Simulation summary

When the (001) surface of YPt5As [P4/mmm] is calculated with the study of adsorption in the RPA (on RPBE's orbitals and structures), the energy of H on one atom less that at its best other site, in the RPA is 0.15 eV.
When the (001) surface of Pt5HgP [P4/mmm] is calculated with the study of adsorption in the RPA (on RPBE's orbitals and structures), the energy of H on one atom less that at its best other site, in the RPA is 0.04 eV.
We ran the study of adsorption in the RPA (on RPBE's orbitals and structures) on the (010) surface of NiPt3Ga [Cmcm] and found that its energy of H on one atom less that at its best other site, in the RPA is 0.11 eV.
When the (111) surface of intermetallic Li3Pd [#225] is calculated with the study of adsorption in the RPA (on RPBE's orbitals and structures), the energy of H on one atom less that at its best other site, in the RPA is 0.14 eV.